isolated S⁰–Cs⁰ atom pair, lowest electronic state found, positive if the Cs end is positive by scalar-relativistic r2SCAN -> dipole moment with the atoms 1.2 Å apart 1.01 D, dipole moment with the atoms 1.3 Å apart 0.84 D, dipole moment with the atoms 1.4 Å apart 1.44 D, dipole moment with the atoms 1.5 Å apart 1.98 D, dipole moment with the atoms 1.6 Å apart 2.05 D, dipole moment with the atoms 1.8 Å apart 1.88 D
oxygen vacancy in 3:1:2 amorphous In-Ga-Zn oxide (In:Ga:Zn cation ratio), mean over sites, Fermi level at the conduction band minimum, against ½O2 by DD-PBE0 (remark: a learned potential made the glass; not checked against measurements) -> formation energy of the defect in the +2 charge state 3.30 eV
amorphous In-Zn-O with In:Zn = 1:3, O atom (bonded to 2 In and 2 Zn; 2.19 Å from the defect) at interstitial H (charge +1; as a hydroxyl; nearest metals Zn at 2.4 Å, Zn at 2.4 Å, Zn at 2.4 Å, In at 2.5 Å and In at 2.7 Å) by HSE06 on r2SCAN geometries (remark: such values missed their lab check; a learned potential made the glass; the sign means little, as η is near 1) -> C_Q (e²qQ/h) of ¹⁷O 1.16 MHz
Si (silicon), In on a lattice site next to interstitial O, charge 0, spin 1/2, about Cs symmetry, nucleus: Si with 4 Si at 2.35 to 2.36 Å, 5.82 Å from the atom with the most spin by r2SCAN on HSE06 geometries (remark: the isotropic part lacks core polarization) -> isotropic hyperfine interaction with the ²⁹Si nucleus -18.9 MHz, axial component b of the ²⁹Si hyperfine tensor (A∥ = a + 2b) -5.04 MHz
Mo (molybdenum) [No. 229], Al-F complex (substitutional Al and off-center substitutional F on two Mo sites), 108-site supercell, 1.99 Å apart, on lattice sites 2.73 Å apart, sharing 1 host neighbour, F beside 3 Mo by r2SCAN (remark: this method missed its lab check on indium's pairs in Cu and Ag; may include binding to the vacancy beside F; may not be converged with the k-mesh) -> E_b (positive if bound) 0.155 eV
m-ZrO2(-111) hydroxylated with 4.5 bridging OH nm⁻², reaction O-H* + Hf(NMe2)4 → O-Hf(NMe2)3* + HNMe2 (Hf(NMe2)4 = tetrakis(dimethylamido)hafnium) at a full inhibitor layer of butanal (bound by butanal + H* → C4H9O*; 3.0 per nm²), less one molecule per cell,, 1.33 nm² cell by optB88-vdW//r2SCAN+rVV10 (remark: not checked against measurements; the separated products may be too high) -> reaction energy from the separated reactants to the separated products -2.24 eV
CH3NC(CH3)(O)O adsorbed on Cu(111) by RPBE//rev-vdW-DF2 (remark: the same calculation in rev-vdW-DF2 missed its lab check; some starts fell apart, so it may be short-lived) -> reaction energy of formation from gaseous CH4, NH3, H2O and H2 6.77 eV
a single Cu adatom on two layers of pseudomorphic Pt on Ru(0001) by transition-state theory on PBEsol with r2SCAN+rVV10's prefactor (remark: not checked against measurements; the added element's arrangement is assumed) -> k_hop per path along the easiest direction (T = 25 °C) 4.4e+09 s⁻¹, k_hop per path along the easiest direction (T = 100 °C) 1.6e+10 s⁻¹, k_hop per path along the easiest direction (T = 250 °C) 6.6e+10 s⁻¹
beta-Ga2O3 [C2/m], vacancy of O next to a vacancy of O, on the O site with 3 Ga neighbours at a mean 1.91 Å and the O site with 3 Ga neighbours at a mean 1.87 Å, net spin 0 μB at charge +2 and 1 μB at charge +1 by HSE06 (remark: one charge is never the lowest (negative U); such energies were too low in their lab check) -> vertical optical ionization energy, electron to the conduction band, initial charge state +1 2.05 eV
bulk NiCl2 [R-3m], etch reaction NiCl2(s) + CO(g) → NiCl2(CO)(g) by HSE06-D3(BJ)//r2SCAN+rVV10 (remark: only r2SCAN+rVV10 has a lab check's verdict; another spin state is close in energy) -> ΔE_overall per atom removed 1.98 eV
isolated Se⁰–Hg⁰ atom pair, lowest electronic state found, head-on collision, by centre-of-mass energy by scalar-relativistic MP2 (remark: not checked against measurements) -> minimum interatomic separation R_min in a collision at 1000 eV 0.698 Å, minimum interatomic separation R_min in a collision at 3000 eV 0.511 Å
(100) HfF4 surface, reaction Hf(OCH3)* + F* + Si(CH3)3(OCH3)(g) → Hf(OCH3)2* + SiF(CH3)3(g) at a top Hf atom (originally bonded to 6 F), 1.52 nm² cell by rev-vdW-DF2//r2SCAN+rVV10 (remark: not checked against measurements; a state may be metastable) -> reaction energy of ligand uptake -0.29 eV
BaSi [Cmcm], r2SCAN structure, axes c < a < b by PBEsol + Boltzmann transport with a constant mean free path (remark: the same calculation in r2SCAN missed its lab check; the mean Hall coefficient's sign depends on the scattering that is assumed; so anisotropic that a polycrystal's value can lie far from the mean) -> ordinary R_H (B ∥ a, B → 0, 295 K) -27.0 ×10⁻¹⁰ m³/C, ordinary Hall coefficient R_0 at 295 K in a weak field parallel to b (negative for electron-like carriers) 21.1 ×10⁻¹⁰ m³/C, ordinary weak-field Hall coefficient at 295 K with the field along the c axis (negative for electron-like carriers) -34.5 ×10⁻¹⁰ m³/C, direction-averaged ordinary low-field Hall coefficient R_H at 295 K (negative for electrons) -13.5 ×10⁻¹⁰ m³/C
antiperovskite La3InC, r2SCAN structure by r2SCAN with spin–orbit coupling + Boltzmann transport with a constant mean free path (remark: the same calculation in r2SCAN missed its lab check) -> effective carrier density derived from the magnitude of the averaged Hall coefficient at 295 K 0.689 ×10²² cm⁻³, μ_Hall/ℓ (T = 295 K, MFP ℓ in nm) 2.16 cm²/Vs
amorphous oxide with a metal composition of In:Ga:Zn = 1:1:2, O atom (bonded to 2 Ga and 2 Zn at 1.84 to 2.24 Å), defect-free, quenched sample 4 by r2SCAN (remark: such values missed their lab check; a learned potential made the glass) -> C_Q (e²qQ/h) of ¹⁷O -3.11 MHz, quadrupole asymmetry parameter η 0.86
1T-HfS2 [P-3m1], interstitial Al by HSE06 (remark: a further charge may be stable; a lower state may be missing; this method missed its lab check) -> most positive thermodynamically stable charge state 3 e, minimum stable charge q_min 0.00 e
clean Si(001)-2x1, one Sb in the nearest non-bonded like site of the top layer, reaction GeH4(g) → GeH3* + H* (dissociative adsorption) at the two atoms of one dimer (bare Si and bare Si), 2.36 nm² cell by HSE06-D3(BJ)//r2SCAN+rVV10 (remark: not checked against measurements) -> binding energy before reaction (negative if bound) -0.51 eV, reaction energy relative to the separated reactants -2.53 eV
a 4-layer stack of WS2 in AbA BcB CaC AbA stacking, sites lettered from the bottom, anions in capitals by r2SCAN+rVV10 (remark: not checked against measurements) -> ⟨φ⟩_2 − ⟨φ⟩_1 (layer averages of the electrostatic potential at the atoms, numbered from the lowest layer) -46.4 mV, net electron transfer from layer 1 to the overlying layer 2 1.60 ×10¹² cm⁻², ⟨φ⟩_3 − ⟨φ⟩_2 (layer averages of the electrostatic potential at the atoms, numbered from the lowest layer) -54.6 mV, net electron transfer from layer 2 to the overlying layer 3 1.68 ×10¹² cm⁻², ⟨φ⟩_4 − ⟨φ⟩_3 (layer averages of the electrostatic potential at the atoms, numbered from the lowest layer) -60.4 mV, net electron transfer from layer 3 to the overlying layer 4 1.70 ×10¹² cm⁻²
TiAl (titanium aluminide) [No. 123], (111) SISF, with a shift of 1/6[11-2] by r2SCAN (remark: rough) -> expansion normal to the fault plane -0.02 Å
isolated Co⁰–Zn⁰ atom pair, lowest electronic state found, relative to the separate atoms by scalar-relativistic PBE0 (remark: not checked against measurements) -> interatomic potential at 0.25 Å 8534.1 eV, interatomic potential at 0.3 Å 5530.3 eV, interatomic potential at 0.35 Å 3792.9 eV, interatomic potential at 0.4 Å 2580.7 eV, interatomic potential at 0.45 Å 1767.2 eV, interatomic potential at 0.5 Å 1242.1 eV
AlH2Cl(ads) on NiAl(110) with Al/Ni termination by rev-vdW-DF2 -> ΔZPE of adsorption 0.06 eV, adsorbate net charge from Bader charge analysis -0.05 e, work-function difference between the surface with and without the adsorbate, one adsorbate per 0.94 nm² 0.42 eV, ω_max of the adsorbate (harmonic) 1604 cm-1
the reaction RuH2(PF3)* → RuH(PF3)* + H* on Ru/Si-terminated CsCl-type RuSi(110) by harmonic transition-state theory on r2SCAN+rVV10//rev-vdW-DF2 (remark: the same calculation in rev-vdW-DF2 missed its lab check on barriers) -> log10 of the forward rate coefficient in s⁻¹ at 200 °C 7.3, log10 of the forward rate coefficient in s⁻¹ at 300 °C 8.3, log10 of the forward rate coefficient in s⁻¹ at 400 °C 9.0, log10 of the reverse rate coefficient in s⁻¹ per surface site at 300 °C, for unit coverages of the reacting species 9.8
(101) surface of α-cristobalite SiO2 with a single-silanol density of 4.9 nm⁻², N atom (in C6H21HfN3O4Ta; bonded to 2 C and Hf; one of 3 alike) of the adsorbed product of the step Ta-O-H* + Hf(NMe2)4 → Ta-O-Hf(NMe2)3* + HNMe2 (earlier: TaCl5 binds at O-H and loses Cl as HCl, then H2O replaces the grafted group's Cl with OH, releasing HCl (four times)), coverage 0.61 per nm² by r2SCAN+rVV10 (remark: the product may have lower forms) -> d(N–C) 1.45 Å, d(N–Hf) 2.01 Å, z − z(top heavy atom of the adsorbate-free surface) 2.7 Å
Si-N cleavage reaction in silicon nitride wet etching by aqueous OH⁻ (model cluster Si(NH2)2F-NHSiH3), 2 further explicit waters, etchant at 1 mol/L, associative path by ωB97M-V/SMD//B3LYP-D4 (remark: this method missed its lab check) -> relative electronic energy of the product complex (separated reactants set to zero) -93.8 kJ/mol